Simulation summary

compound	system	method	remark	result
exchange reaction In(CH3)F2(g) + Al(CH3)3(g) → In(CH3)2F(g) + Al(CH3)2F(g)	-	r2SCAN-D4//ωB97X-D3(BJ)	not checked against measurements	Δ_rH(298 K) -117.4 kJ mol⁻¹
protolytic elimination of HF from InF3 + PH3 to form In(PH2)F2 in the gas phase	-	ωB97M-V//ωB97X-D3(BJ)	-	Δ_rH(298 K) -33.0 kJ mol⁻¹; reaction free energy ΔG at 100 °C and 1 bar -35.3 kJ mol⁻¹; reaction free energy ΔG at 200 °C and 1 bar -35.9 kJ mol⁻¹; reaction free energy ΔG at 300 °C and 1 bar -36.5 kJ mol⁻¹; reaction free energy ΔG at 400 °C and 1 bar -37.3 kJ mol⁻¹
the gas-phase protolysis Pt(CH3)3Cp + HI → Pt(CH3)2CpI + CH4	-	PW6B95-D3(BJ)//ωB97X-D3(BJ)	the same calculation in ωB97M-V missed its lab check on transition metals' reaction enthalpies	Δ_rH(298 K) -123.0 kJ mol⁻¹
gas-phase abstraction Ru(C2H5)Cp(CO)2 + O → Ru(C2H4)Cp(CO)2 + OH	-	PW6B95-D3(BJ)//ωB97X-D3(BJ)	the same calculation in ωB97M-V missed its lab check on transition metals' reaction enthalpies	Δ_rH(298 K) -54.2 kJ mol⁻¹
the gas-phase abstraction Al(CH3CH(CH3)O)(CH3)2 + NH2 → Al(CH3CH(CH3)O)(CH2)(CH3) + NH3	-	PW6B95-D3(BJ)//ωB97X-D3(BJ)	-	Δ_rH(298 K) -31.6 kJ mol⁻¹
gas-phase abstraction reaction Rh(C5H4C2H5)(CO)2 + NH2 → Rh(cyclo[C(CHCH3)CHCHCHCH])(CO)2 + NH3	-	PW6B95-D3(BJ)//ωB97X-D3(BJ)	the same calculation in ωB97M-V missed its lab check on transition metals' reaction enthalpies	Δ_rH(298 K) -87.5 kJ mol⁻¹
the gas-phase protolysis SnCl2 + (CH3)3CNH2 → Sn((CH3)3CNH)Cl + HCl	-	PW6B95-D3(BJ)//ωB97X-D3(BJ)	-	Δ_rH(298 K) 75.9 kJ mol⁻¹
the gas-phase protolysis Ni(EtCp)2 + HI → Ni(EtCp)I + EtCpH	EtCpH: 1-ethylcyclopentadiene	PBE0-D3(BJ)//ωB97X-D3(BJ)	the same calculation in ωB97M-V missed its lab check on transition metals' reaction enthalpies	Δ_rH(298 K) -21.8 kJ mol⁻¹
gas-phase reaction MoF6 + Si(NH2)4 → Mo(NHSi(NH2)3)F5 + HF	second reactant: a molecular model of an amino group; surface modeled: silicon nitride	ωB97M-V//ωB97X-D3(BJ)	not checked against measurements; the new group bends back onto the metal, which a surface may not allow	Δ_rH(298 K) 2.4 kJ mol⁻¹; reaction free energy ΔG at 100 °C and 1 bar 14.3 kJ mol⁻¹; reaction free energy ΔG at 200 °C and 1 bar 17.8 kJ mol⁻¹; reaction free energy ΔG at 300 °C and 1 bar 21.3 kJ mol⁻¹; reaction free energy ΔG at 400 °C and 1 bar 24.8 kJ mol⁻¹
protolytic elimination of HBr from Ta(OH)2Br3 + H2O to form Ta(OH)3Br2 in the gas phase	-	PBE0-D3(BJ)//ωB97X-D3(BJ)	the same calculation in ωB97M-V missed its lab check on transition metals' reaction enthalpies	Δ_rH(298 K) 4.6 kJ mol⁻¹
protolytic elimination of CH3CHCH2 from Ni(CH2CHCH2)2 + HI to form Ni(CH2CHCH2)I in the gas phase	-	ωB97M-V//ωB97X-D3(BJ)	this method missed its lab check on transition metals' reaction enthalpies	Δ_rH(298 K) -44.2 kJ mol⁻¹; reaction free energy ΔG at 100 °C and 1 bar -65.9 kJ mol⁻¹; reaction free energy ΔG at 200 °C and 1 bar -71.0 kJ mol⁻¹; reaction free energy ΔG at 300 °C and 1 bar -75.8 kJ mol⁻¹; reaction free energy ΔG at 400 °C and 1 bar -80.4 kJ mol⁻¹
protolytic elimination of HF from NbH2F3 + H2 to form NbH3F2 in the gas phase	-	PBE0-D3(BJ)//ωB97X-D3(BJ)	the same calculation in ωB97M-V missed its lab check on transition metals' reaction enthalpies	Δ_rH(298 K) 108.3 kJ mol⁻¹
gas-phase oxidative addition Pt(acac)2 + CH4 → PtH(acac)2(CH3)	acac: acetylacetonate	PW6B95-D3(BJ)//ωB97X-D3(BJ)	the same calculation in ωB97M-V missed its lab check on transition metals' reaction enthalpies	Δ_rH(298 K) 77.0 kJ mol⁻¹
oxo-transfer reaction Ir(CH2CHCH2)(CO)3 + N2O → IrO(CH2CHCH2)(CO)3 + N2 in the gas phase	-	CCSD(T)//ωB97X-D3(BJ)	the same calculation in ωB97M-V missed its lab check on transition metals' reaction enthalpies; a species has a lower, rearranged form	Δ_rH(298 K) -30.2 kJ mol⁻¹
exchange reaction SnCl4(g) + BBr3(g) → SnBrCl3(g) + BBr2Cl(g)	-	PW6B95-D3(BJ)//ωB97X-D3(BJ)	not checked against measurements	Δ_rH(298 K) -26.3 kJ mol⁻¹
formation of WO2Cl and GeH3Cl from WO2Cl2 and GeH3 via gas-phase abstraction	-	PW6B95-D3(BJ)//ωB97X-D3(BJ)	the same calculation in ωB97M-V missed its lab check on transition metals' reaction enthalpies; strong spin-orbit coupling is left out	Δ_rH(298 K) 36.5 kJ mol⁻¹
GeH4 oxidative addition at Rh(Me-amd)(CO) forming RhH(Me-amd)(GeH3)(CO) in the gas phase	Me-amd: N,N'-dimethylacetamidinate	ωB97M-V//ωB97X-D3(BJ)	this method missed its lab check on transition metals' reaction enthalpies	Δ_rH(298 K) -147.7 kJ mol⁻¹; reaction free energy ΔG at 100 °C and 1 bar -90.7 kJ mol⁻¹; reaction free energy ΔG at 200 °C and 1 bar -75.0 kJ mol⁻¹; reaction free energy ΔG at 300 °C and 1 bar -59.5 kJ mol⁻¹; reaction free energy ΔG at 400 °C and 1 bar -44.1 kJ mol⁻¹
the gas-phase oxidative addition Pt(CH3)2(CO) + SiH2Cl2 → PtH(SiHCl2)(CH3)2(CO)	-	ωB97M-V//ωB97X-D3(BJ)	this method missed its lab check on transition metals' reaction enthalpies; the bond is only partly broken in the product	Δ_rH(298 K) -90.1 kJ mol⁻¹; reaction free energy ΔG at 100 °C and 1 bar -23.8 kJ mol⁻¹; reaction free energy ΔG at 200 °C and 1 bar -5.5 kJ mol⁻¹; reaction free energy ΔG at 300 °C and 1 bar 12.8 kJ mol⁻¹; reaction free energy ΔG at 400 °C and 1 bar 30.9 kJ mol⁻¹
protolytic elimination of HBr from WBr3I2 + HI to form WBr2I3 in the gas phase	-	CCSD(T)//ωB97X-D3(BJ)	the same calculation in ωB97M-V missed its lab check on transition metals' reaction enthalpies; strong spin-orbit coupling is left out	Δ_rH(298 K) 1.5 kJ mol⁻¹
the gas-phase oxidative addition Ir(acac)(CO)2 + HBr → IrH(acac)Br(CO)2	acac: acetylacetonate	PBE0-D3(BJ)//ωB97X-D3(BJ)	the same calculation in ωB97M-V missed its lab check on transition metals' reaction enthalpies; the path may end in a higher isomer of the product	Δ_rH(298 K) -60.5 kJ mol⁻¹
exchange reaction SiHCl2CH3(g) + Al(CH3)3(g) → SiCl2(CH3)2(g) + AlH(CH3)2(g)	-	PBE0-D3(BJ)//ωB97X-D3(BJ)	not checked against measurements	Δ_rH(298 K) -14.6 kJ mol⁻¹
protolytic elimination of HBr from WBr5 + HCl to form WBr4Cl in the gas phase	-	r2SCAN-D4//ωB97X-D3(BJ)	the same calculation in ωB97M-V missed its lab check on transition metals' reaction enthalpies; strong spin-orbit coupling is left out	Δ_rH(298 K) -1.4 kJ mol⁻¹
formation of MoBr3 and SiBrCl3 from MoBr4 and SiCl3 via gas-phase abstraction	-	PBE0-D3(BJ)//ωB97X-D3(BJ)	the same calculation in ωB97M-V missed its lab check on transition metals' reaction enthalpies	Δ_rH(298 K) -93.7 kJ mol⁻¹
the gas-phase protolysis SiH3N(CH3)2 + (CH3)2NNH2 → SiH2(N(CH3)2)(NHN(CH3)2) + H2	-	CCSD(T)//ωB97X-D3(BJ)	-	Δ_rH(298 K) -63.2 kJ mol⁻¹
protolytic elimination of HBr from WBr3Cl2 + HCl to form WBr2Cl3 in the gas phase	-	r2SCAN-D4//ωB97X-D3(BJ)	the same calculation in ωB97M-V missed its lab check on transition metals' reaction enthalpies; strong spin-orbit coupling is left out	Δ_rH(298 K) 0.9 kJ mol⁻¹
the gas-phase protolysis BCl2OCH3 + CH3OH → BCl(OCH3)2 + HCl	-	CCSD(T)//ωB97X-D3(BJ)	-	Δ_rH(298 K) -56.6 kJ mol⁻¹
exchange reaction TiI4(g) + In(CH3)3(g) → Ti(CH3)I3(g) + In(CH3)2I(g)	-	PBE0-D3(BJ)//ωB97X-D3(BJ)	not checked against measurements	Δ_rH(298 K) -29.1 kJ mol⁻¹
the gas-phase reaction Ru(acac)2(CO)2 + C6H5OH → Ru(OC6H5)(acac)(CO)2 + Hacac	second reactant: a molecular model of a phenolic hydroxyl; surface modeled: an oxidised carbon mask, or a resist; Hacac: acetylacetone (enol), acac: acetylacetonate	r2SCAN-D4//ωB97X-D3(BJ)	not checked against measurements; the new group bends back onto the metal, which a surface may not allow	Δ_rH(298 K) 112.6 kJ mol⁻¹
gas-phase silylation reaction RhCl3 + SiH2Cl2 → Rh(SiHCl2)Cl2 + HCl	-	PW6B95-D3(BJ)//ωB97X-D3(BJ)	not checked against measurements; a ground state's spin is unsure	Δ_rH(298 K) -91.1 kJ mol⁻¹
protolytic elimination of HCl from WO2ClF + HF to form WO2F2 in the gas phase	-	CCSD(T)//ωB97X-D3(BJ)	the same calculation in ωB97M-V missed its lab check on transition metals' reaction enthalpies	Δ_rH(298 K) 1.7 kJ mol⁻¹
exchange reaction CrO2Cl2(g) + AlI3(g) → CrO2ClI(g) + AlClI2(g)	-	PW6B95-D3(BJ)//ωB97X-D3(BJ)	not checked against measurements	Δ_rH(298 K) -23.0 kJ mol⁻¹
exchange reaction InF3(g) + Ga(CH3)3(g) → In(CH3)F2(g) + Ga(CH3)2F(g)	-	r2SCAN-D4//ωB97X-D3(BJ)	not checked against measurements	Δ_rH(298 K) -98.5 kJ mol⁻¹